DFT results

compound; symmetry; system; theory; mean Fermi velocity [×10⁵ m/s]
tetragonal Cu3AsSe4; I-42m; r2SCAN-relaxed structure; LAK; 3.36
rhombohedral Li3Al2; R-3m; r2SCAN-relaxed structure; LAK; 10.1
monoclinic Ca2Pd2In; C2/c; r2SCAN-relaxed structure, b < c < a; LAK; 5.96
Mg3Au; P63cm; r2SCAN structure; r²SCAN with spin–orbit coupling; 8.69
cubic Sr3Ir4Sn4; I-43m; r2SCAN-relaxed structure; LAK; 2.79
tetragonal RhPb2; I4/mcm; r2SCAN-relaxed structure; GGA-PBEsol; 6.05
orthorhombic YCoSi2; Cmcm; r2SCAN-optimized geometry with lattice parameters c < a < b; LAK; 5.78
monoclinic Ca5Pd2; C2/c; r2SCAN-relaxed structure, b < c < a; r2SCAN meta-GGA; 4.14
cubic V3Zn2N; P4_132; r2SCAN-relaxed structure; LAK; 1.95
orthorhombic W2NiB2; Immm; r2SCAN-relaxed structure, a < b < c; r²SCAN with spin–orbit coupling; 3.41
monoclinic Ni3Te2; P2_1/m; r²SCAN meta-GGA geometry, axes labelled c, a, b from longest to shortest; GGA-PBEsol; 3.04
orthorhombic ScPdGa; Pnma; r²SCAN meta-GGA geometry, axes labelled c, a, b from longest to shortest; r2SCAN meta-GGA; 5.73